- Y2ZrBi2Se (P63/mmc): r2SCAN meta-GGA (remark: the magnetic order is undecided) magnetic moment per atom 0.2 μ_B/atom
- spinel CuCr2S4(210) surface: r2SCAN meta-GGA E_surf 0.9 J/m²
- LiMg2Ti4VN8 (P-4m2): DFT (PBEsol) calculated band-gap energy 0.0 eV
- SrTaSO7 (P1): r2SCAN meta-GGA average volume per atom 14 Å3/atom
- LuTe2 (C2/m): r2SCAN meta-GGA magnetic moment per atom 0.0 μ_B/atom
- ZrN (P63/mmc): r2SCAN meta-GGA mass density 7.23 g/cm3, cohesive energy per atom 7.19 eV/atom, N(EF) 0.10 per eV per atom [experiment: ZrN (NaCl type, Fm-3m): cohesive energy 7.25 eV per atom; ZrN (cubic, Fm-3m): density 7.09 g/cm³ (298 K)]
- ZnFeAl2Te6 (P2): r2SCAN+rVV10 average volume per atom 29 Å3/atom
- Li2Sc3AsS4 (R-3m): r2SCAN meta-GGA bulk elastic modulus 59 GPa
- La2PrScSe6 (P21/c), NM calculation: r2SCAN meta-GGA heat of formation -2.2 eV/atom
- AlTi3O6 (Cc): r2SCAN meta-GGA heat of formation -3.1 eV/atom
- Ca2FeCuAs2 (P-6m2): r2SCAN meta-GGA average volume per atom 20 Å3/atom
- Ga8Si (I4/mmm): r2SCAN meta-GGA magnetic moment per atom 0.0 μ_B/atom
- CuMoO3 (R-3m): r2SCAN+U+rVV10 maximum local magnetic moment 0.40 μB, saturation magnetic polarisation Js 0.00 T, FM stabilisation energy against the most favourable competing order -7 meV per magnetic atom
- SrCaNd2Co4 (Pmm2): r2SCAN meta-GGA heat of formation 0.1 eV/atom
- Co2Be (I4/mcm), (211) surface: r2SCAN meta-GGA E_surf 2.5 J/m²
- HfTi5Cr6Ge6 (P-62m): r2SCAN meta-GGA bulk elastic modulus 118 GPa
- MnFeAl (P4/mmm): r2SCAN meta-GGA mass density 5.77 g/cm3, E_hull (compound itself excluded from the hull) 93 meV/atom, cohesive energy per atom 3.97 eV/atom, N(EF) 0.65 per eV per atom
- Li2CdSn (Fm-3m): r2SCAN meta-GGA magnetic moment per atom 0.0 μ_B/atom
- CoNi (Fd-3m): r2SCAN meta-GGA altermagnetic (AM) stabilisation energy ΔE = min(E_non-AM) − min(EAM) -200.8 meV per magnetic atom
- Fe6PdCuAl8 (P4/mmm): r2SCAN meta-GGA mass density 5.74 g/cm3, E_hull (compound itself excluded from the hull) 25 meV/atom, cohesive energy per atom 4.35 eV/atom, N(EF) 0.26 per eV per atom
- Pt2CrTiO6 (P2/m): r2SCAN+U (remark: the magnetic order is undecided) magnetic moment per atom 0.0 μ_B/atom
- Mn2GeTaSe6 (R-3m): r2SCAN+rVV10 mass density 6.35 g/cm3, E_hull (compound itself excluded from the hull) 159 meV/atom, cohesive energy per atom 4.14 eV/atom, N(EF) 0.40 per eV per atom
- LiScGeS4 (P4122): r2SCAN+rVV10 heat of formation -1.2 eV/atom
- Sc2In2N3 (P-3m1): r2SCAN meta-GGA mass density 6.15 g/cm3, E_hull (compound itself excluded from the hull) 73 meV/atom, cohesive energy per atom 5.09 eV/atom, N(EF) 0.04 per eV per atom